Simulation summary

Hf2Ti4In2C in I4/mmm, tetragonal, neutral native Hf interstitial (Hf_i), 36-atom supercell
functional: r²SCAN
largest displacement of a host atom: 1.546 Å

SnGe13C2 in Cm, monoclinic, neutral Ge vacancy (VGe) (site 13 of 13), 48-atom supercell
functional: r²SCAN
largest displacement of a host atom: 2.291 Å

Sc2Ir2O7 in Fd-3m, neutral O interstitial, 44-atom cell
functional: r²SCAN
largest displacement of a host atom: 0.269 Å

Pd5HgAs in P4/mmm, tetragonal, neutral Hg-on-Pd antisite (HgPd) (11-fold site), 28-atom supercell
functional: r²SCAN
largest displacement of a host atom: 0.127 Å

LaCu2O4 in I41/a, tetragonal, neutral interstitial He atom (He_i), 28-atom supercell
functional: r²SCAN
largest displacement of a host atom: 0.170 Å

ZnO in Pm-3n, cubic, neutral native O interstitial (O_i), 24-atom supercell
functional: r²SCAN
largest displacement of a host atom: 0.720 Å

CoAl4 in I4/mmm, neutral C interstitial, 25-atom cell
functional: r²SCAN
largest displacement of a host atom: 0.096 Å

Ba2Lu2O5 in Ima2, orthorhombic, neutral O vacancy (VO) (site 3 of 3), 36-atom supercell
functional: r²SCAN
largest displacement of a host atom: 0.169 Å

Ga5AlAs2Sb4 in Pmm2, neutral H interstitial, 24-atom cell
functional: r²SCAN
largest displacement of a host atom: 0.436 Å

Cd2OS in Pnma, neutral Cd vacancy (4-fold site), 32-atom cell
functional: r²SCAN
largest displacement of a host atom: 0.728 Å

HfPd8Al2 in Immm, neutral Hf interstitial, 33-atom cell
functional: r²SCAN
largest displacement of a host atom: 0.156 Å

Mg3LaRh8 in Cm, monoclinic, neutral Mg-on-Rh antisite (MgRh) (site 4 of 4), 36-atom supercell
functional: r²SCAN
largest displacement of a host atom: 0.112 Å

ScSbSe2Te in P1, triclinic, neutral native Se interstitial (Se_i), 40-atom supercell
functional: r2SCAN+D3(BJ)
largest displacement of a host atom: 1.189 Å

Mo3VS6Se2 in P3m1, trigonal, neutral interstitial O atom (O_i), 36-atom supercell
functional: r2SCAN+D3(BJ)
remark: doubtful: the cells may differ in a second way, such as a distortion that only some of them made, so their differences needn't come from the stated change
largest displacement of a host atom: 1.714 Å

YScN2 in R3m, rhombohedral, neutral native N interstitial (N_i), 48-atom supercell
functional: r²SCAN
largest displacement of a host atom: 0.627 Å

Pd12CuSn6 in R-3, rhombohedral, neutral interstitial N atom (N_i), 38-atom supercell
functional: r²SCAN
largest displacement of a host atom: 0.212 Å

Mg2PbF6 in P-31m, neutral Mg interstitial, 27-atom cell
functional: r²SCAN
largest displacement of a host atom: 1.500 Å

TiMo3Se7Te in P1, triclinic, neutral interstitial O atom (O_i), 24-atom supercell
functional: r2SCAN+rVV10
largest displacement of a host atom: 0.603 Å

Pd6B in C2/c, monoclinic, neutral native B interstitial (B_i), 42-atom supercell
functional: r²SCAN
largest displacement of a host atom: 0.118 Å

Pt3B in P2221, orthorhombic, neutral interstitial H atom (H_i), 32-atom supercell
functional: r²SCAN
largest displacement of a host atom: 0.090 Å

ZnIrF6 in R-3, rhombohedral, neutral interstitial Cu atom (Cu_i), 32-atom supercell
functional: r²SCAN
largest displacement of a host atom: 0.218 Å

In4NP2As in Pm, monoclinic, neutral In vacancy (VIn) (site 1 of 4), 32-atom supercell
functional: r²SCAN
largest displacement of a host atom: 0.683 Å

Hf2GeSb in R3m, neutral N interstitial, 28-atom cell
functional: r²SCAN
largest displacement of a host atom: 0.218 Å

GaBP2 in Pm, monoclinic, neutral interstitial Li atom (Li_i), 24-atom supercell
functional: r²SCAN
largest displacement of a host atom: 0.150 Å

IrAl5 in I4/mcm, tetragonal, neutral interstitial H atom (H_i), 24-atom supercell
functional: r²SCAN
largest displacement of a host atom: 0.185 Å

InGaSeTe in P3m1, trigonal, neutral interstitial O atom (O_i), 36-atom supercell
functional: r2SCAN+D3(BJ)
largest displacement of a host atom: 0.638 Å

PdAu7 in Fm-3m, cubic, neutral native Pd interstitial (Pd_i), 32-atom supercell
functional: r²SCAN
largest displacement of a host atom: 0.652 Å

NbWIrO9 in P3, trigonal, neutral native Nb interstitial (Nb_i), 36-atom supercell
functional: r²SCAN
largest displacement of a host atom: 0.740 Å

TaMn2Ga in Fm-3m, cubic, neutral interstitial H atom (H_i), 32-atom supercell
functional: GGA-PBEsol
largest displacement of a host atom: 0.103 Å

C14 Laves phase Na2Ba in P63/mmc, neutral N interstitial, 36-atom cell
functional: r²SCAN
largest displacement of a host atom: 0.625 Å

SnSi7C2 in Cm, neutral C vacancy (next to 2 Si), 30-atom cell
functional: r²SCAN
largest displacement of a host atom: 0.294 Å

Sc8PTe3S3 in R-3m, neutral N interstitial, 30-atom cell
functional: r²SCAN
largest displacement of a host atom: 0.481 Å